Simulation summary

We ran SOGGA on YMgPd6 in P4/mmm (on the lattice of CaMgPd6) and found that its mean density of states in a window of roughly ±0.2 eV centred on E_F is 0.924 states/eV per atom.
We ran WC on ZnSiAs2 in R3m and found that its mean density of states in a window of roughly ±0.2 eV centred on E_F is 0.149 states/eV per atom.
We ran r²SCAN-L on BaCa2Ag in #123 and found that its mean density of states in a window of roughly ±0.2 eV centred on E_F is 1.099 states/eV per atom and its average band velocity magnitude at E_F is 2.995 10⁵ m/s.
When ZrTi2Ru3 in #123 is calculated with DFT-LDA, the mean density of states in a window of roughly ±0.2 eV centred on E_F is 0.283 states/eV per atom.
We ran GGA-PBEsol on Ru2PtAl3 in #65 (at a pressure of 3 GPa) and found that its mean density of states in a window of roughly ±0.2 eV centred on E_F is 0.268 states/eV per atom.
When Nb4CN in #12 is calculated with HSE06 hybrid DFT, the mean density of states in a window of roughly ±0.2 eV centred on E_F is 0.375 states/eV per atom.
We ran r²SCAN+SOC on AuIn2Sn2Sb in #166 (remark: doubtful) and found that its mean density of states in a window of roughly ±0.2 eV centred on E_F is 0.380 states/eV per atom.
When ordered GaAs0.5Sb0.5 in #129 (cell parameters taken from In2AsSb) is calculated with HSE06 hybrid DFT, the mean density of states in a window of roughly ±0.2 eV centred on E_F is 0.320 states/eV per atom.